Calculated properties

SnSiO₄ (space group #65) was studied in DFT (LDA), where its lowest optical phonon at the zone centre (negative if imaginary) equals 134.5 cm⁻¹, its mean electronic relative permittivity equals 3.977 and its long-wavelength refractive index (mean over directions) equals 1.994.
pyrophanite (MnTiO3) (space group R-3) (-1% uniaxial strain along [0001]) was studied in DFT-PBEsol, where its mean electron effective mass equals 2.26 electron masses.
Ca3Co3Sb4 (space group I-42d) was studied in DFT-PBE, where its lattice constant a equals 9.626 Å and its lattice constant c equals 9.623 Å.
In₄Ba₅S₇Te₄ (space group #44) (+2% isotropic strain within the (001) plane) was studied in DFT-PBEsol, where its energy relative to the unstrained cell equals 4.963 meV/atom and its mean in-plane stress, positive in tension equals 1.305 GPa.
Within DFT-PBEsol, Sc₄CN₃ (space group #221) is found to have a lowest optical phonon at the zone centre (negative if imaginary) of 255.8 cm⁻¹.
K2TaNbO6 (space group P4mm) (-2% biaxial strain in the (001) plane) was studied in DFT-r2SCAN (remark: doubtful), where its mean electron effective mass equals 0.44 electron masses.
Within PET-OMat-S (machine-learned potential), RhAl (rhodium aluminide) (space group #166) is found to have a shear modulus (Hill average) of 73.94 GPa, a Young's modulus (Hill average) of 193.2 GPa, an energy relative to the P3m1 structure of -336.4 meV/atom, a Poisson's ratio (Hill average) of 0.307, a longitudinal speed of sound in a polycrystal of 5.917 km/s and a transverse speed of sound in a polycrystal of 3.124 km/s.
Within DFT-r2SCAN, Mg₃Se₂Te (space group #186) is found to have a hole mass (harmonic mean over directions) of 0.572 m_e.
Within RPBE, CuNi (space group #38) is found to have a volume of 12 Å³ per atom.
TiV3O8 (space group C2/m) was studied in SevenNet-l3i5 (machine-learned potential) (remark: without LO-TO splitting), where its highest zone-center phonon frequency equals 740 cm⁻¹.
Within DFT-PBEsol, HfZr₄O₁₀ (space group #71) (at 6 GPa) is found to have a mean electron effective mass of 0.76 electron masses.
Within DFT-PBE, BiFe2SbO6 (space group Cm) (+2% biaxial strain in the (100) plane) is found to have a largest spin moment on one atom of 3.936 μB, an energy relative to the unstrained cell of 3.666 meV/atom and a mean in-plane stress, positive in tension of 2.293 GPa.